According to r²SCAN+rVV10, ZB AlN containing 8.33% calcium and 8.33% tin (cation basis) (zero stress, one Al$_{40}$Ca$_{4}$Sn$_{4}$N$_{48}$ special quasirandom structure (SQS)) has an average effective coordination number of N of 3.7 and an average first-shell bond length of N of 1.917 Å.

According to r2SCAN, an In atom (bonded to 5 O; 3.08 Å from the defect) at interstitial H (charge -1; as a hydroxyl; nearest metals In at 2.5 Å, Ga at 2.7 Å, In at 2.8 Å, In at 2.8 Å and In at 3.1 Å) in amorphous In-Ga oxide (In:Ga = 3:1) (remark: not checked against measurements; a learned potential made the glass; metals trap two of the electrons, and in HSE06 such forms are almost never as stable as charge +1; without the cell's charged background, about 0.2 eV higher per unit of positive charge; with the core hole its sign may differ) has an initial-state In 1s core-level binding energy shift relative to the In average in the defect-free film of 0.19 eV and an initial-state contribution to the In 1s binding energy shift, referenced to the same atom with no defect present of 0.01 eV.

At the rev-vdW-DF2 in Quantum ESPRESSO on VASP's geometries level, a bilayer of boron phosphide on MoSSe (Se-Mo-S from the bottom) in AbA Bc stacking (sites labeled bottom to top, uppercase for anions and lowercase for cations, strained to the same lattice parameter) (remark: not checked against measurements; a Janus layer's step is sensitive to this code's pseudopotentials) shows an out-of-plane potential difference (top minus bottom, in vacuum) of -441.5 mV.

At the HSE06 ΔSCF on r²SCAN geometries level, an O atom (neighbours Ga at 1.84 Å (which has 4 O), Ga at 1.87 Å (5 O), In at 2.19 Å (5 O)) in amorphous In-Ga-Zn-O (In:Ga:Zn = 1:4:1) (quenched sample no. 4, free of defects) (remark: not checked against measurements; a learned potential made the glass) shows an O 1s XPS binding energy shift vs. the mean over O atoms in the defect-free film of 0.08 eV.